Calculated properties

a (001)-oriented tetragonal Ba4Ga surface (I4/m) (12.5-Å-thick slab) was studied in PBEsol, where its vacuum work function equals 2.52 eV. Experiment gives ZnSnO3 (R3c) a band gap of 3.4 eV. LiNbO3-type ZnSnO3 (R3c) was studied in SCAN, where its calculated largest eigenvalue gap in the neighborhood of the Fermi level equals 1.839 eV and its calculated HOMO-LUMO gap equals 1.839 eV. Within r2SCAN, orthorhombic FeNiGe4 (Cmmm) is found to have a length of lattice vector a of 8.027 Å, a lattice constant b of 8.046 Å, a lattice parameter c of 3.142 Å, a theoretical density of 6.628 g/cc, an average nearest-neighbor distance of 2.295 Å and an average nearest-neighbor distance around Ni (CN = 6) of 2.324 Å. Within r2SCAN, Pd on the Pt site (8-fold site) in monoclinic Pt2Te (C2/m) (1 out of 24) is found to have a mean density of states in a window of roughly ±0.4 eV centred on E_F of 0.428 states/eV per atom.